When Pt2Au intermetallic in P-3m1, No. 164 is calculated with r²SCAN+SOC, the formation energy from the elements is 0.03 eV/atom.
When LaZrSbO6 in P312 is calculated with HSE, the formation energy from the elements is -2.78 eV/atom.
When GaAl2P3 (gallium aluminum phosphide) in P31m, No. 157 is calculated with r²SCAN+D3(BJ)-ATM, the formation energy from the elements is -0.65 eV/atom.
We ran HSE on Al2Ga2PAs2Sb in P1, No. 1 and found that its formation energy from the elements is -0.46 eV/atom.
We ran LDA on NiCu6Zn intermetallic in P4/mmm, No. 123 (remark: doubtful: it includes the strain energy of another functional's geometry) and found that its formation energy from the elements is -0.02 eV/atom.
When LaCu2GaGe (lanthanum copper gallium germanide) in P4/nmm, No. 129 is calculated with LDA (remark: doubtful: it includes the strain energy of another functional's geometry), the formation energy from the elements is -0.54 eV/atom.
We ran PET-OMat-S (machine-learned potential) on L12 TmIn3 and found that its formation energy from the elements is -0.37 eV/atom.
When CsScGeBr6 in P312, No. 149 is calculated with GGA-PBEsol, the formation energy from the elements is -1.53 eV/atom.
When TiV3S8 in Immm is calculated with r²SCAN, the formation energy from the elements is -1.01 eV/atom.
When Zr3Sc5Pb8 intermetallic in Cm, No. 8 is calculated with r²SCAN, the formation energy from the elements is -0.36 eV/atom.
We ran HSE on MoP (molybdenum phosphide) in Pnma, No. 62 and found that its formation energy from the elements is -0.64 eV/atom.
We ran optB88-vdW on MoPdRh7 intermetallic in Imm2, No. 44 (remark: doubtful: it includes the strain energy of another functional's geometry) and found that its formation energy from the elements is -0.11 eV/atom.